First-principles data

r2SCAN+rVV10 run on CdMnTe2 (P3m1) (remark: not the ground state; doubtful: it includes the strain energy of another functional's geometry) finished: ΔEf = -0.51 eV per atom
PET-MAD-S 1.6 (machine-learned potential) run on WMoS2Se2 (P3m1) (remark: doubtful: it includes the strain energy of another functional's geometry) finished: ΔEf = -0.80 eV per atom
PBEsol run on TiTaCN (R3m) finished: ΔEf = -1.23 eV per atom
vdW-DF-C09 run on BaPbNb2O6 (P4/mmm) (remark: doubtful: it includes the strain energy of another functional's geometry) finished: ΔEf = -2.72 eV per atom
rev-vdW-DF2 run on W2MoReS8 (P3m1) (remark: doubtful: it includes the strain energy of another functional's geometry) finished: ΔEf = -0.83 eV per atom
PBE run on SnWO5 (I4mm) (remark: doubtful: it includes the strain energy of another functional's geometry) finished: ΔEf = -1.72 eV per atom
r2SCAN run on Cu3Au-type HfRh3 (remark: doubtful: it includes the strain energy of another functional's geometry) finished: ΔEf = -0.78 eV per atom
r2SCAN run on ordered Mo0.5W0.5Co2 (F-43m) (remark: doubtful: it includes the strain energy of another functional's geometry) finished: ΔEf = 0.11 eV per atom
r2SCAN run on Ti2RuFeO6 (R3) (remark: doubtful: it includes the strain energy of another functional's geometry) finished: ΔEf = -2.39 eV per atom
PBEsol run on Mo6PtAl (Pm-3) finished: ΔEf = -0.20 eV per atom
LAK run on LaBiAl2O6 (R32) (remark: doubtful: it includes the strain energy of another functional's geometry) finished: ΔEf = -2.96 eV per atom
PBE run on CdSiO3 (R32) finished: ΔEf = -1.78 eV per atom [measured: CdSiO3 (monoclinic, P21/c): formation enthalpy -1189 kJ/mol (298 K)]
LDA run on ordered Ga0.5Al0.5N (Pmn21) finished: ΔEf = -1.29 eV per atom
r2SCAN+D3(BJ) run on ordered InSb0.5As0.5 (F-43m) (remark: doubtful: it includes the strain energy of another functional's geometry) finished: ΔEf = -0.26 eV per atom
PET-OMAD-S (machine-learned potential) run on TiHfS4 (Cmmm) finished: ΔEf = -1.35 eV per atom
PBE run on Cr3Re3C (Fd-3m) finished: ΔEf = 0.08 eV per atom